Simulation summary

compound & symmetry & method & result & lab value \\
\hline
CaAg₂GeS₄ & I222, orthorhombic & r2SCAN, averaged at 300 K & ⟨m_h*⟩ 0.43 m₀ & - \\
ScZnRbTe₃ & Cmcm, orthorhombic & r2SCAN+rVV10, averaged at 300 K & ⟨m_h*⟩ 0.38 m₀ & - \\
NaBa2AgH6 & P4/mmm & r2SCAN, without spin-orbit coupling, averaged at 300 K & ⟨m_h*⟩ 0.30 m₀ & - \\
TaLiS₃ & R3c, rhombohedral & r2SCAN, averaged at 300 K & ⟨m_h*⟩ 0.84 m₀ & - \\
Ag2TeI6 & P-31m & r2SCAN+D4, averaged at 300 K & ⟨m_h*⟩ 1.44 m₀ & - \\
PdSeIBr & P-1, triclinic & r2SCAN+rVV10, averaged at 300 K & ⟨m_h*⟩ 0.82 m₀ & - \\
GaAlN2 & Pna21 & r2SCAN, averaged at 300 K & ⟨m_h*⟩ 1.39 m₀ & - \\
Sn₂CdSrO₆ & C2/m, monoclinic & a calculation of effective masses (r2SCAN on HSE06's structure, without spin-orbit coupling) & ⟨m_h*⟩ 3.83 m₀; m*_DOS,e 0.37 m₀; smallest principal value of the conduction-band effective mass tensor 0.32 m₀; heaviest principal electron mass 0.49 m₀; energy separation to the next conduction band at the CBM 3.98 eV; DOS effective mass m_d* for holes 6.49 m₀ & - \\
2H-NbLiS₂ & - & a calculation of effective masses (r2SCAN on HSE06's structure, without spin-orbit coupling) & ⟨m_h*⟩ 0.58 m₀; m*_DOS,e 1.94 m₀; smallest principal value of the conduction-band effective mass tensor 0.47 m₀; heaviest principal electron mass 0.69 m₀; energy separation to the next conduction band at the CBM 0.75 eV; DOS effective mass m_d* for holes 0.57 m₀ & - \\
TiMgN₂ & Pmmn, orthorhombic & a calculation of effective masses (r2SCAN on HSE06's structure, without spin-orbit coupling) & ⟨m_h*⟩ 0.59 m₀; m*_DOS,e 1.40 m₀; smallest principal value of the conduction-band effective mass tensor 0.27 m₀; energy separation to the next conduction band at the CBM 0.36 eV; m*_DOS of holes (r2SCAN) 1.21 m₀; hole effective mass in the lightest direction 0.36 m₀ & - \\
Si₅H₄ & Imma, orthorhombic & r2SCAN+rVV10, averaged at 300 K & ⟨m_h*⟩ 0.35 m₀ & - \\
ordered InGa₀.₅Al₀.₅O₃ & P-6m2, hexagonal & a calculation of effective masses (r2SCAN on HSE06's structure, without spin-orbit coupling) & ⟨m_h*⟩ 3.95 m₀; m*_DOS,e 0.27 m₀; smallest principal value of the conduction-band effective mass tensor 0.27 m₀; heaviest principal electron mass 0.28 m₀; energy separation to the next conduction band at the CBM 2.20 eV; DOS effective mass m_d* for holes 12.51 m₀ & - \\
Sb₂AsO₈P & P-1, triclinic & r2SCAN, averaged at 300 K & ⟨m_h*⟩ 1.15 m₀ & - \\
NaRbP₃ & Fmmm, orthorhombic & r2SCAN, averaged at 300 K & ⟨m_h*⟩ 0.618 m₀ & - \\
LuSI & Pmmn, orthorhombic & a calculation of effective masses (r2SCAN on HSE06+D3's structure, without spin-orbit coupling) & ⟨m_h*⟩ 0.79 m₀; m*_DOS,e 0.86 m₀; smallest principal value of the conduction-band effective mass tensor 0.34 m₀; heaviest principal electron mass 1.41 m₀; energy separation to the next conduction band at the CBM 0.48 eV; DOS effective mass m_d* for holes 1.59 m₀ & - \\
AlInO₃ & P6₃/mmc, hexagonal & r2SCAN, averaged at 300 K & ⟨m_h*⟩ 2.02 m₀ & - \\
CdSbAsO₆ & P312, trigonal & a calculation of effective masses (r2SCAN on HSE06's structure, without spin-orbit coupling) & ⟨m_h*⟩ 4.73 m₀; m*_DOS,e 0.28 m₀; smallest principal value of the conduction-band effective mass tensor 0.26 m₀; heaviest principal electron mass 0.32 m₀; energy separation to the next conduction band at the CBM 3.76 eV; DOS effective mass m_d* for holes 8.67 m₀ & - \\
ZnCsBO₃ & P2₁3, cubic & a calculation of effective masses (r2SCAN on HSE06's structure, without spin-orbit coupling) & ⟨m_h*⟩ 5.97 m₀; m*_DOS,e 0.44 m₀; smallest principal value of the conduction-band effective mass tensor 0.45 m₀; heaviest principal electron mass 0.45 m₀; energy separation to the next conduction band at the CBM 2.09 eV; DOS effective mass m_d* for holes 17.67 m₀ & - \\
Al₂HgAg₂Se₅ & C2, monoclinic & r2SCAN, averaged at 300 K & ⟨m_h*⟩ 1.46 m₀ & - \\
Zn3(BO3)2 & C2/c & r2SCAN, averaged at 300 K & ⟨m_h*⟩ 4.39 m₀ & - \\
TlSbO₃ & R-3, rhombohedral & a calculation of effective masses (r2SCAN on HSE06's structure, without spin-orbit coupling) & ⟨m_h*⟩ 1.04 m₀; m*_DOS,e 0.50 m₀; smallest principal value of the conduction-band effective mass tensor 0.47 m₀; heaviest principal electron mass 0.64 m₀; energy separation to the next conduction band at the CBM 2.70 eV; DOS effective mass m_d* for holes 1.64 m₀ & - \\
ScNaRb₂Cl₆ & Fm-3m, cubic & r2SCAN+rVV10, averaged at 300 K & ⟨m_h*⟩ 2.13 m₀ & - \\
ordered Cd₀.₅Zn₀.₅GeP₂ & I-4, tetragonal & a calculation of effective masses (r2SCAN on HSE06's structure, without spin-orbit coupling) & ⟨m_h*⟩ 0.45 m₀; m*_DOS,e 0.45 m₀; smallest principal value of the conduction-band effective mass tensor 0.25 m₀; heaviest principal electron mass 0.28 m₀; energy separation to the next conduction band at the CBM 0.41 eV; DOS effective mass m_d* for holes 0.64 m₀ & - \\
anatase TiO₂ & - & a calculation of effective masses (r2SCAN on HSE06's structure, without spin-orbit coupling) & ⟨m_h*⟩ 1.71 m₀; m*_DOS,e 0.94 m₀; smallest principal value of the conduction-band effective mass tensor 0.46 m₀; heaviest principal electron mass 4.25 m₀; energy separation to the next conduction band at the CBM 0.72 eV; DOS effective mass m_d* for holes 4.25 m₀ & hole mass = 0.8 m_e (anatase, 298 K), electron mass = 1 m_e (anatase, approximate) \\
Tl2HfSnSe4 & C2/c & r2SCAN+rVV10, averaged at 300 K & ⟨m_h*⟩ 0.35 m₀ & - \\
KCrSe2 & R-3m & r2SCAN, averaged at 300 K & ⟨m_h*⟩ 1.78 m₀ & - \\
vacancy-ordered double perovskite HfRb₂Cl₆ & Fm-3m, cubic & r2SCAN+rVV10, averaged at 300 K & ⟨m_h*⟩ 1.99 m₀ & - \\
AuCrS2 & R-3m & r2SCAN+rVV10, averaged at 300 K & ⟨m_h*⟩ 0.67 m₀ & - \\
In₂CuGe₂P₅ & C2, monoclinic & r2SCAN, averaged at 300 K & ⟨m_h*⟩ 0.31 m₀ & - \\
SnHfS₃ & R-3, rhombohedral & r2SCAN+rVV10, averaged at 300 K & ⟨m_h*⟩ 0.49 m₀ & - \\
ordered TeI₀.₅Cl₀.₅ & C2/m, monoclinic & a calculation of effective masses (r2SCAN on HSE06+D3's structure, without spin-orbit coupling) & ⟨m_h*⟩ 0.84 m₀; m*_DOS,e 0.51 m₀; smallest principal value of the conduction-band effective mass tensor 0.15 m₀; heaviest principal electron mass 2.82 m₀; energy separation to the next conduction band at the CBM 0.38 eV; DOS effective mass m_d* for holes 1.98 m₀ & - \\
InSbO₄ & Cmmm, orthorhombic & r2SCAN, averaged at 300 K & ⟨m_h*⟩ 1.72 m₀ & - \\